Calculated properties

crystal & theory & remark & shortest bond from adsorbate I to surface Si [Å] & shortest bond from adsorbate I to surface Nb [Å] & shortest bond from adsorbate Si to surface Nb [Å] & shortest bond from adsorbate Si to surface Si [Å] & shortest bond from adsorbate C to surface Si [Å] & shortest bond from adsorbate C to surface Nb [Å] \\
\hline
cyclo-[CH(SiI2)CHCHCHCH] on Si-terminated NbSi2(10-12) & rev-vdW-DF2 & a bond is so stretched that an adsorbate may be little more than its pieces; some starts fell apart, so it may be short-lived & 2.67 & 3.10 & 2.56 & 2.76 & 1.97 & 2.79 \\